The etch step SF6(g) → 3 F (each on 1 Ir) + SF3 (on 1 O) (SF6 breaking its S-F bond) on adsorbate-free IrO₂(110) (in-plane supercell area: 1.20 nm2) was studied in r2SCAN+rVV10 (remark: a structure isn't fully relaxed), where its fluorine-sulfur distance in the transition-state geometry, for the bond that breaks equals 1.75 angstrom and its lower bound on the magnitude of the transition-state imaginary frequency equals 413 1/cm. The etch step SF6(g) → 2 F (each on 1 In) + SF4 (near the surface, with no covalent bond to it) (SF6 breaking its S-F bond) on adsorbate-free InP(110) (in-plane supercell area: 1.47 nm2) was studied in r2SCAN+rVV10, where its fluorine-sulfur distance in the transition-state geometry, for the bond that breaks equals 2.07 angstrom and its lower bound on the magnitude of the transition-state imaginary frequency equals 271 1/cm.